DFT results

formula; space group; case; theory; remark; theoretical max. energy gap near EF [eV]; theoretical HOMO-LUMO gap [eV]; total magnetization of the cell [μ_B]; maximum local spin moment [μ_B]
FeSrO6I; P312; neutral I(i) center, 27-atom cell; r2SCANh; not the ground state; 1.229; 0.495; 14; 4.083